First-principles data

A neutral Fe vacancy in Ba3MgFe2O9 (P-3m1) (30-atom cell, from the pure elements) was studied in r²SCAN+rVV10, where its defect formation energy equals 9.24 eV. Within r²SCAN+SOC, a neutral Pd vacancy (site 2 of 2) in PtPd4Cu3 (Pmma) (32-atom cell) is found to have a density of states within about 0.4 eV of the Fermi level of 0.870 states/eV per atom. Within r²SCAN+D3(BJ)-ATM, the (100) surface of Hg3ZnTe4 (I-42m) (9.6 Å film) (remark: doubtful: it includes the strain energy of another functional's geometry) is found to have a surface energy of 0.49 J/m2. Within GGA-PBEsol, Si_Ge (site 1 of 3) in triclinic SrGe2O5 (P-1) (1 out of 8) is found to have a calculated widest gap near the Fermi level of 2.615 eV and a calculated gap between filled and empty levels of 2.615 eV.